r²SCAN gives a neutral Hg antisite on the Cd site (site 2 of 5) in Cd₅HgS₃Se₃ (Cm) (36-site supercell, all Δμ = 0 relative to the elemental phases) a formation energy of 1.17 eV.

PBEsol+SOC gives TiVN₂ (P4/mmm) (remark: doubtful: it includes the strain energy of another functional's geometry) an energy of mixing from TiN and VN in the Fm-3m structure of 9.781 meV/atom.

GGA-PBEsol gives Au substituting for Si in 2H-SiC (P63mc) (4.17% Au) a net spin moment of the cell of 3 μB and a largest spin moment on one atom of 0.423 μB.

DFT-LDA gives the (110) surface of InAl5 (P4/mmm) (10.4 Å film) (remark: doubtful: it includes the strain energy of another functional's geometry) a surface energy of 0.88 J/m².

GGA-PBEsol gives Pd substituting for Au in BaAuSn3 (I4mm) (1 in 5) a density of states within about 0.4 eV of the Fermi level of 0.307 states/eV per atom.

HSE gives the (0001) surface of TiZn6 (R-3m) (6.9 Å film) (remark: doubtful: it includes the strain energy of another functional's geometry) a surface energy of 1.08 J/m².

r²SCAN+rVV10 gives Mn substituting for Mg in MgO2 (Pa-3) (1 in 16) a net spin moment of the cell of 5 μB and a largest spin moment on one atom of 4.324 μB.

r²SCAN predicts that a (10-10)-oriented slab of FeGa₂Al₆ (~12 Å thick, indexed on the ordered crystal's axes, outermost Al replaced by In) has a net magnetic moment of 0.10 μB per atom.

PET-OMat-S (machine-learned potential) gives Cr12Fe2Ru (I4/m) an elastic Debye temperature of 533.8 K.

PET-OMat-S+D3(BJ) (machine-learned potential) predicts that a substitutional Te impurity at the Cl site (site 2 of 2) in Rb₄AuICl₂ (P2/m) (1/8 substitution) has a substitution energy of 3.26 eV.

r²SCAN+SOC predicts that a substitutional Zr impurity at the Ta site (site 2 of 3) in TiTa₃Mo₄ (P4/mmm) (1/12 substitution) has a density of states within about 0.4 eV of the Fermi level of 1.034 states/eV per atom.

GGA-PBEsol gives the (110) surface of VMnAl2 (F-43m) (4.1 Å film) a work function of 4.77 eV.

GGA-PBEsol predicts that a neutral C vacancy (next to 4 Ti and 2 V) in TiVC (I-4m2) (30-site supercell, all Δμ = 0 relative to the elemental phases) has a formation energy of 2.35 eV.

PET-OMat-S (machine-learned potential) gives a substitutional P impurity at the C site (4-fold site) in Al₆C₃N₂ (R-3m) (1/12 substitution) a substitution energy of 0.75 eV.

PET-OMat-S (machine-learned potential) predicts that a substitutional Al impurity at the Pd site in KNaPdSe₂ (Cmc2₁) (1/6 substitution) has a substitution energy of -0.26 eV.

BEEF-vdW predicts that a substitutional Ba impurity at the Sr site in Sr₂MgGa₃Al₄ (C222) (1/6 substitution) has a density of states within about 0.4 eV of the Fermi level of 0.284 states/eV per atom.